Calculated properties

AgMg₂InS₄ in Pmn2₁ by the study of doping limits (r²SCAN+rVV10, against HSE06's band edges) → p-type dopability limit above the valence band edge 1.09 eV, n-type Fermi-level pinning position below the conduction band edge 0.87 eV, higher of the two doping limits, each measured into the gap from its band edge 1.09 eV
Gd₃Al₅O₁₂ garnet by r2SCAN → K0 185 GPa
Ca₂VO₃ in C2/m by HSE06 → largest site-resolved magnetic moment 2.27 μB, μ0M 0.00 T, FM stabilisation energy against the most favourable competing order -88 meV per magnetic atom
TlIn5Se7 in P21/m, temperature: 300, doping: 20 by r²SCAN's bands with HSE06's correction to the gap (with spin-orbit coupling) → calculated band gap with SOC (negative for band overlap) 0.76 eV